formula; space group; system; functional; median mean free path of heat-carrying phonons [nm]; median group speed of heat-conducting phonon modes [km s⁻¹]; median τph (heat carriers) [ps]
BaCO3; Pmmn; at 300 K; r2SCAN meta-GGA; 4.5; 2.3; 2.1
CdBeS2; I-42d, No. 122; T = 300 K; r2SCAN meta-GGA; 210; 2.7; 66
ErAgW2O8; C2/m; at 600 K; r2SCAN meta-GGA; 1.9; 1.9; 1.3
Nd3TaO7; C2221, No. 20; T = 600 K; r2SCAN meta-GGA; 14; 2.8; 5.3
gamma-triphosphorus pentanitride; -; T = 600 K; r2SCAN meta-GGA; 31; 6.1; 3.6
LiTaTeO6; R3, No. 146; T = 300 K; r2SCAN meta-GGA; 41; 4.0; 10
ordered Mg0.75Cd0.25O; Pmmm, No. 47; T = 600 K; r2SCAN meta-GGA; 9.6; 3.9; 2.5
Na4Cd2Si3O10; C2/c, No. 15; T = 600 K; r2SCAN meta-GGA; 9.0; 2.5; 3.7
Li8TaNb7O24; R3, No. 146; T = 600 K; r2SCAN meta-GGA; 7.6; 3.5; 2.2
lanthanum oxyiodide; P4/nmm, No. 129; T = 300 K; r²SCAN+rVV10; 32; 2.1; 15
TaMoN; P4/nmm, No. 129; T = 300 K; r2SCAN meta-GGA; 88; 2.7; 33
alpha-Ta5Si3; I4/mcm; at 600 K; r2SCAN meta-GGA; 74; 2.7; 35
ordered ZnSe0.8S0.2; R3m, No. 160; T = 300 K; r2SCAN meta-GGA; 210; 2.5; 86
MgVO3; Cmcm, No. 63; T = 600 K; r²SCAN+U; 20; 3.8; 4.9
Ba4Ir3TaO12; R-3m; at 300 K; r2SCAN meta-GGA; 21; 2.3; 9.7
sodalite-type Sr4Al6O12Te; -; T = 300 K; r2SCAN meta-GGA; 2.8; 2.5; 0.94
GaSiO3; P-31m, No. 162; T = 600 K; r2SCAN meta-GGA; 100; 4.4; 19
CdAu2F8; P4/mcc, No. 124; T = 300 K; r2SCAN meta-GGA; 16; 1.5; 11
α-CsCl; Pm-3m; at 300 K; r²SCAN+rVV10; 15; 1.6; 8.5
Ca3Ga2N4; C2/c; at 300 K; r2SCAN meta-GGA; 41; 4.1; 8.4
MnBO3; C2/c, No. 15; T = 600 K; r²SCAN+U; 8.9; 4.0; 2.2
Na6MnTe4; P63mc; at 300 K; r²SCAN+rVV10; 15; 1.4; 10
vanadium(III) oxychloride; Pmmn, No. 59; T = 600 K; r²SCAN+U+rVV10; 13; 3.4; 4.2
AgTeO4; P21/c, No. 14; T = 300 K; r2SCAN meta-GGA; 53; 2.8; 18
TaMnIrAl; F-43m, No. 216; T = 300 K; r2SCAN meta-GGA; 110; 2.9; 36
BaAl2Ti2O8; P-3; at 300 K; r2SCAN meta-GGA; 8.2; 2.5; 4.0
chalcopyrite BeSnAs2; -; T = 600 K; r2SCAN meta-GGA; 100; 2.4; 39
YGaO3; C2/c, No. 15; T = 600 K; r2SCAN meta-GGA; 15; 2.9; 5.0
NASICON-type magnesium titanium phosphate; -; T = 300 K; r2SCAN meta-GGA; 36; 3.8; 5.3
C-type promethium oxide; -; T = 300 K; r2SCAN meta-GGA; 160; 2.7; 48
ordered Ga1.75Al0.25O3; P-1, No. 2; T = 600 K; r2SCAN meta-GGA; 44; 3.8; 9.1
Cu3ScO6; Cmmm, No. 65; T = 300 K; r2SCAN meta-GGA; 110; 3.6; 24